Computed values

Task: estimate the r2SCAN+U+rVV10 result for VO[BO2F(OH)] (space group #2).
Answer: mean atomic volume 11.6 Å³/atom

Q: What does r2SCAN give for Zr3TiO8 (space group #206)?
A: The calculated bandgap energy is 3.12 eV.

Q: What does r2SCAN give for Sc9Tl2B16 (space group #187)?
A: The net magnetic moment μ is 0.00 Bohr magnetons per atom.

Task: estimate the r2SCAN result for Ta3Fe5Be2 (space group #127).
Answer: formation energy -0.05 eV atom⁻¹

Q: What does r2SCAN give for Co3Pt (space group Pm-3m)?
A: The bulk modulus K is 208 GPa.

Q: What does r2SCAN give for Cr4C3N (space group #25)?
A: The mean atomic volume is 8.1 Å³/atom.

Task: estimate the r2SCAN result for TaW2B2 (2 2 1) (space group #127).
Answer: surface energy γ 2.98 J m-2

Task: estimate the r2SCAN result for La11Cr4ThN20 (space group #5).
Answer: net magnetic moment μ 0.00 Bohr magnetons per atom

Task: estimate the r2SCAN result for Be8Ge8P15N (0 1 0) (space group #1) (remark: may be polar).
Answer: surface energy γ 1.18 J m-2

Q: What does HSE06, as a correction to r2SCAN+rVV10 give for the (001) surface of Be2V2O7 (space group P-1)?
A: The ionisation potential at the HSE06 level is 9.16 eV and the HSE06 electron affinity of the most stable surface is 6.30 eV.

Task: estimate the r2SCAN result for WAs2 (space group #12).
Answer: formation energy -0.07 eV atom⁻¹

Q: What does HSE06 give for In3AlO6 (space group #146)?
A: The calculated Eg (direct) is 3.49 eV and the calculated band gap with SOC is 3.39 eV.